First-principles data

α-cristobalite SiO2(101) surface with 4.9 single silanol groups per nm², band of the skeletal bend at C bonded to O and Ru (mixed with the skeletal bend at Ru bonded to seven C and O; the 3rd highest in wavenumber of 3 such; one mode per cell) at the reacting site before the step O-Ru(C5H5)(CO)2* + H2O → O-Ru(OH)(CO)2* + CpH (earlier: RuCpEt(CO)2 binds at O-H and loses Et as C2H6), cell area 1.6 nm²
functional: r²SCAN+rVV10
relative weight of the specified vibration in the band: 59 %

hydroxylated (001) face of monoclinic-phase HfO2 with bridge-bonded OH at an areal density of 7.6 nm⁻², band of the Hf-O stretch of O bonded to Hf and Mo (mixed with the antisymmetric Hf-O stretch of OH bonded to two Hf; one mode per cell) at the reacting site after the step O-H* + MoO2Cl2 → O-MoO2Cl* + HCl, cell area 1.1 nm²
functional: r²SCAN+rVV10
remark: the product may have lower forms; less sure, as it couples to atoms that were held
relative weight of the specified vibration in the band: 30 %

β-Si3N4(0001) with surface densities of 6.0 nm⁻² for NH2 and 6.0 nm⁻² for NH, band of the bend of NH bonded to two Si (the 3rd highest in wavenumber of 3 such; one mode per cell) at the reacting site after the step N-HfCl3* + NH3 → N-HfCl2(NH2)* + HCl (earlier: HfCl4 binds at N-H and loses Cl as HCl), cell area 1.5 nm²
functional: r²SCAN+rVV10
remark: the product may have lower forms; less sure, as it couples to atoms that were held
relative weight of the specified vibration in the band: 55 %